HSE06, with r2SCAN's spin-orbit correction gives Hg3ZrSe2Br6 (P21/c) a computed bandgap of the photodiode absorber of 3.00 eV. HSE06 gives NaH$_2$AsO$_4$·H$_2$O (P2$_1$2$_1$2$_1$, no. 19) a computed bandgap energy of 6.1 eV. r²SCAN predicts that the (211) surface plane of CdTe (cadmium telluride) has a surface energy σ of 0.4 J/m^2. r²SCAN predicts that YAlGeO$_5$ (121) (Pbam, no. 55) has a surface energy σ of 1.6 J/m^2. HSE06, on the structure from r2SCAN+U, of the electrons alone, at long wavelengths gives NiAs2O4 (P42/mbc) a birefringence Δn of 0.133 and an index of refraction (n) of 1.977. HSE06 gives Gd$_2$ZrO$_5$ (Cmcm, no. 63) a computed bandgap energy of 5.5 eV. HSE06 predicts that Mg$_2$AsN$_3$ (Cmc2$_1$, no. 36) (temperature: 300) has a HSE06 κ$_{ph}$(300 K) along the crystallographic c axis from the Peierls–Boltzmann equation of 50.98 W m⁻¹ K⁻¹. r²SCAN predicts that tetragonal triiron boride (310) (I$\bar{4}$, no. 82) has a surface energy σ of 2.6 J/m^2. HSE06 gives Suzuki-type Li6MgBr8 (Fm-3m) a magnetization M of 0.0 μB/atom. HSE06 gives half-Heusler YPdSb a computed bandgap energy of 0.4 eV. r2SCAN+rVV10 gives Sr$_3$Bi$_2$Te$_2$S$_4$ (R$\bar{3}$m, no. 166) a magnetization M of 0.0 μB/atom. r²SCAN gives BaPdPtSb$_2$ (I4/mmm, no. 139) a magnetization M of 0.0 μB/atom. MPB, on r2SCAN with the gap of HSE06 predicts that cubic BaZrO3 (Pm-3m) has a minimum waveguide pitch (two guides, λ = 450 nm) of 762 nm. HSE06 predicts that KTeCl5 (Cc) has a computed minimum vertical gap between the valence and conduction bands of 3.66 eV and a computed band gap with SOC of 3.57 eV. r²SCAN predicts that Cu3TaTe2Se2 (Cmm2) has a magnetization M of 0.0 μB/atom. AMSET without the carriers' screening of phonons (r2SCAN's bands fitted to HSE06's, with spin-orbit coupling) predicts that NaInCl3 (R3) has a μ$_n$ at 900 K from AMSET of 0.0 cm² V⁻¹ s⁻¹, an n-type PF_max at 900 K calculated with AMSET of 0.5 μW/(cm K²), an n-type Seebeck coefficient S (10¹⁹ cm⁻³, 900 K, AMSET) of -535 μV K⁻¹, a maximum figure of merit zT under electron doping at 900 K using an assumed lattice thermal conductivity of 0.05, an electron mobility μ$_e$ at 900 K along the second-highest-mobility axis (AMSET) of 0.0 cm² V⁻¹ s⁻¹ and an electron POP scattering rate at 900 K (undoped crystal) of 2919.9 per ps.